transition-state theory on rev-vdW-DF2//r2SCAN+rVV10 gives the reaction HfCl4 → HfCl3* + Cl* on OH-terminated disordered RuO$_{2}$ layer on Ru(0001) at 3.8 OH/nm², modelling native ruthenium oxide (1.57 nm² slab cell, gas phase at 10 Pa) (remark: this method missed its lab check on sticking probabilities; a structure isn't fully relaxed; from a constrained structure, not a true saddle; includes a change of the surface's moments; its electronic state is in doubt; one patch of a glass that a learned potential made; the product can fall back, so it assumes a further step that takes 1 s; with estimated vibrations) a log10 of the net rate per site in s⁻¹, ignoring competing reactions (150 °C) of 4.0, a log10 of the net rate per site in s⁻¹, ignoring competing reactions (250 °C) of 3.3, a log10 of the net rate per site in s⁻¹, ignoring competing reactions (350 °C) of 1.6 and a log10 of the net rate per site in s⁻¹, ignoring competing reactions (450 °C) of -0.6.
r2SCAN+rVV10 gives the reaction H* + H* → H2(g) (recombinative desorption) at the two atoms of one dimer (Si-H and Si-H) on otherwise clean Si(001)-2×1, strained by +1.5% in its plane (2.44 nm² cell) a H-H distance at the transition state (a bond that the reaction forms) of 0.98 Å, a Si-H distance at the transition state (a bond that the reaction breaks, shorter of two) of 1.67 Å, a Si-H distance at the transition state (a bond that the reaction breaks, longer of two) of 2.04 Å and a lower bound on the transition state's imaginary frequency of 873 cm-1.
r2SCAN+rVV10 gives Zr(NEtMe)4 adsorbed on bare α-quartz SiO2(0001), closed by siloxane bridges (undissociated, 0.70 molecules/nm²) a shortest nonbonded distance from adsorbate H to surface O of 2.56 Å, a largest change in Zr-N bond length on adsorption of -0.015 Å and a largest change in C-C bond length on adsorption of -0.010 Å.
transition-state theory on r2SCAN+rVV10 predicts that a single Cu adatom on monolayer WSe$_{2}$ (remark: this method missed its lab check on barriers) has a rate per path of hopping in the easiest direction (25 °C) of 4.3e+08 s⁻¹, a rate per path of hopping in the easiest direction (100 °C) of 2.9e+09 s⁻¹, a rate per path of hopping in the easiest direction (250 °C) of 2.5e+10 s⁻¹ and a rate per path of hopping in the easiest direction (400 °C) of 8.1e+10 s⁻¹.
r²SCAN gives a (10$\bar{1}$4) twin boundary in TaN with the WC structure (remark: not checked against measurements; a lower structure may exist) a grain boundary energy of 2.403 J/m² and an excess volume per area of 0.26 Å.
r²SCAN predicts that an O atom (bonded to 2 Ga and 1 Zn; 3.11 Å from the defect) at an O vacancy (charge 0; the missing O was bonded to 2 In, 1 Ga and 1 Zn; nearest metals Ga at 1.5 Å, Zn at 2.2 Å, In at 2.3 Å, In at 2.8 Å and Ga at 3.3 Å) in amorphous phase of InGaZnO$_{4}$ (270 K/ps quench) (remark: such values missed their lab check; a learned potential made the glass) has a quadrupole coupling C_Q of ¹⁷O of 5.08 MHz and a field-gradient asymmetry η of 0.45.
r2SCAN+rVV10 predicts that anatase TiO2 with 1 Ga for Ti and 1 interstitial H in 8 formula units (lowest arrangement found, stress-free, space group P1) (remark: not checked against measurements) has a mean bond length of Ti of 1.944 Å, an effective coordination number of Ti of 5.9, a mean bond length of Ga of 1.966 Å, an effective coordination number of Ga of 6, a mean bond length of H of 0.979 Å and an effective coordination number of H of 1.
GGA-PBEsol gives a 5-atom Rh cluster on Cu(100) (unreacted with the surface) (remark: the same calculation in r2SCAN+rVV10 missed its lab check) an energy of the heaped or upright form less the flat-lying form of 0.56 eV.
RPBE gives pseudomorphic Pd on bare TaC(100) (remark: the same calculation in r2SCAN+rVV10 missed its lab check on wetting) a binding energy per atom of the first monolayer against free atoms (positive if bound) of 3.01 eV.
r2SCAN+rVV10//rev-vdW-DF2 predicts that the dissociation of adsorbed CF$_{2}$ into adsorbed CF and F on Rh(111) (remark: the same calculation in rev-vdW-DF2 missed its lab check; the slab's lower magnetic state isn't used) has an activation barrier from the adsorbed reactant of 0.38 eV.
ωB97M-V//PBE0-D3(BJ) gives the gas-phase reaction Ir(EtCp)(cod) + H2O → Ir(OH)(cod) + EtCpH (cod: 1,5-cyclooctadiene) (remark: not checked against measurements; the saddle lies below the separated products; the barrier from the reactants' complex may be much higher) an activation enthalpy at 298 K (one step, from separated reactants) of 131.4 kJ/mol, a Gibbs energy of activation at 298 K and 1 bar (one step, from separated reactants) of 178 kJ/mol, a Gibbs energy of activation at 500 K and 1 bar (one step, from separated reactants) of 210 kJ/mol and a Gibbs energy of activation at 700 K and 1 bar (one step, from separated reactants) of 242 kJ/mol.
a mean-field microkinetic model on r2SCAN+rVV10//rev-vdW-DF2 (worse than guessing on published processes) gives thermal ALD of RuAl on Al-terminated RuAl(100) from RuO4, then Al(CH3CH(CH2)CH3)3 (doses: 10 Pa for 2 s then 100 Pa for 10 s, with 5 s purges) (remark: this model missed its lab check; saturation is unsure, as dense layers rebuild the surface; no growth of RuAl, with solid Al2O3 favoured; that may be false, as this functional puts deposition too far uphill; the co-reactant alone keeps depositing its own metal) a net Al growth per cycle (300 °C) of 0.00 atoms/nm², a net Ru growth per cycle (300 °C) of 0.00 atoms/nm², a net Al growth per cycle (400 °C) of 0.00 atoms/nm² and a net Ru growth per cycle (400 °C) of 0.00 atoms/nm².